First-principles data

| Crystal | Space group | System | Theory | Remark | Result |
|---|---|---|---|---|---|
| Al3 Au1 Co1 | P3m1 | neutral V_Al defect (9-fold site), vs. pure elements, 30 atoms/cell | PET-MAD-S 1.6 (machine-learned potential) | - | formation energy 2.52 eV |
| chalcopyrite CuInSe2 | I-42d | (110) surface, 8.2 Å film | r2SCAN | doubtful: it includes the strain energy of another functional's geometry | surface energy 0.42 J/m² |
| In1 Sb1 | - | (110) facet, slab thickness = 4.7 Å | LDA | doubtful: it includes the strain energy of another functional's geometry | surface energy 0.44 J/m² |
| Hf1 O6 Pb1 Sr1 Ti1 | Pmm2 | - | PBEsol+U | - | hole mass (harmonic mean over directions) 0.545 m_e |
| S1 Te1 Ti1 | - | ultrathin sheet, +3% in-plane biaxial strain | r2SCAN+D3(BJ)-ATM | - | density of states within about 0.4 eV of the Fermi level 0.300 states/eV per atom |
| Ga2 In1 P3 | Cmc2_1 | (110) facet, slab thickness = 7.8 Å | PBEsol+D3 | - | calculated band gap 1.74 eV |
| Si3 Sn1 | Fmm2 | - | GFN1-xTB (tight binding) | - | shear modulus (Hill average) 25.51 GPa; Young's modulus (Hill average) 68.84 GPa; energy of mixing from Si and Sn in the I4/mmm structure 54.16 meV/atom |
| Hg1 Se1 Te1 Zn1 | R3m | neutral V_Hg defect, periodic cell with 28 atoms | PBE | - | calculated gap between filled and empty levels 0.000 eV |